## one Na atom on free-standing monolayer 1H-WSe2 with O in place of one Se of the upper face, where it lands from below
r2SCAN+rVV10 results
remark: this method missed its lab check
height relative to the layer mid-plane (negative below): -3.76 angstrom